DFT results

## amorphous phase of In-Ga-Zn-O with 2:3:1 cation stoichiometry, Ga atom (bonded to 4 O; 3.89 Å from the defect) at an O vacancy (charge +2; the missing O was bonded to 2 In, 1 Ga and 1 Zn; nearest metals In at 2.3 Å, Zn at 2.3 Å, In at 2.9 Å, Ga at 2.9 Å and Ga at 3.4 Å)
LAK on r²SCAN geometries results
remark: such values missed their lab check; a learned potential made the glass
NQCC C_Q for Ga-71: -16.6 MHz